hcp silver (P6_3/mmc), substitutional Sb (Sb_Ag), dopant: Sb, 3.12%
functional: r²SCAN
electronic density of states near the Fermi level (within about 0.4 eV): 0.273 states/eV per atom

Rh3Ni3Cu2Al8 (P4/mmm), neutral Rh-on-Al antisite (14-fold site), 32-atom cell, from the pure elements
functional: AM05
remark: doubtful: it includes the strain energy of another functional's geometry
defect formation energy: 1.4 eV